Simulation summary

Measurements on TiB2 (P6/mmm) find a band gap of 0 eV (a metal, no gap). At the optB88-vdW level, TiB2 (R-3m, rhombohedral) shows a computed band gap of 0.00 eV.
At the optB86b-vdW level, Hf4AlC2Se (P-6m2, hexagonal) (-0.75% (0001) biaxial strain) shows a computed band gap of 0.00 eV.
According to PBEsol, NbNi5 (C2/m, monoclinic) has a computed band gap of 0.00 eV.
At the r2SCAN level, CO2 (P42/mnm, tetragonal) shows a computed band gap of 7.28 eV.
At the TASK level, GeNH6F (R3m, rhombohedral) shows a computed band gap of 6.89 eV.
According to r2SCAN, HgB2GeO6 (R-3) (-0.75% biaxial strain in the (11-20) plane) has a computed band gap of 2.73 eV.
At the M08-HX level, AuCl3 (P21/c) (+1.5% shear strain between [001] and [010]) shows a computed band gap of 4.99 eV.
According to HSE06, Ti3Pt2NiSi3 (Imm2, orthorhombic) has a computed band gap of 1.25 eV.
According to SOGGA, Ni4Cu5Al3 (P3m1, trigonal) has a computed band gap of 0.00 eV.
At the LDA level, Pt7Al (Fm-3m) (+1% uniaxial strain along [111]) shows a computed band gap of 0.00 eV.
According to HSE06+D3, C26H8Br2F14N2O4 (P-1, triclinic) (at 2 GPa) has a computed band gap of 2.48 eV.
At the r2SCAN level, V8Au (I4/mmm, tetragonal) (uniaxial [001] strain of -1%) shows a computed band gap of 0.00 eV.
At the PBEsol level, Ba2Rh2Zn (C2/c, monoclinic) shows a computed band gap of 0.00 eV.
At the HSE12s level, Mo3IrN (Pm-3m, cubic) (cell parameters taken from Cr3IrN) shows a computed band gap of 0.00 eV.
At the PBEsol level, ordered CdCuP0.5As0.5 (P-6m2, hexagonal) shows a computed band gap of 0.00 eV.
According to HSE06, In2GaS (Cmcm, orthorhombic) (-3% (010) biaxial strain) has a computed band gap of 0.00 eV.